trigonal ScLi₃As₂ (No. 164) by hybrid DFT (HSE06) → calculated minimum vertical band gap 1.353 eV, modulus of rigidity (Hill average) 51.00 GPa, Young's modulus (Voigt–Reuss–Hill average) 120.2 GPa, stiffness matrix element C11 138.2 GPa, stiffness matrix element C12 32.68 GPa, stiffness matrix element C13 24.00 GPa
triclinic C₈H₇ClO₂Ru (No. 2) by DFT (r2SCAN) → calculated minimum vertical band gap 2.973 eV